With r²SCAN molecular dynamics, we obtain for the O primary knock-on atom (PKA) in IGZO (layered, Ga/Zn-ordered structure, axes b < a < c, bonded to 2 Ga and 2 Zn, 182-atom cell at 0 K, kicked about 3° off [-100], 58° from pointing at a bonded neighbour, on a line that passes 0.5 Å from the Ga atom 3.9 Å ahead) (remark: this method missed its lab check in oxides; may be off, as a trajectory didn't conserve energy well; from the kinematics of one head-on collision with a free atom) a minimum incident Xe ion energy to transfer the threshold displacement energy (any surviving defect) of 61.2 eV and a minimum electron kinetic energy to reach the recoil threshold for any residual lattice damage of 151 keV.
Calculations on the Al primary knock-on atom (PKA) in aluminum nitride [P6_3mc, no. 186] (wurtzite structure, bonded to 4 N, 192-atom cell at 0 K, kicked about 3° off [10-10], 59° from pointing at a bonded neighbour, on a line that passes 0.5 Å from the N atom 3.6 Å ahead) with r²SCAN molecular dynamics (remark: not checked against measurements; a lower window of damage may have been missed; from the kinematics of one head-on collision with a free atom) yield a minimum incident Xe ion energy to transfer the threshold displacement energy (any surviving defect) of 164 eV and a minimum electron kinetic energy to reach the recoil threshold for any residual lattice damage of 685 keV.